According to HSE, the point defect Ag(Ni) in cubic AsNi₂ (space group #225) (1-in-16 replacement) (remark: doubtful: it includes the strain energy of another functional's geometry) has a substitution energy E_sub of 1.35 eV.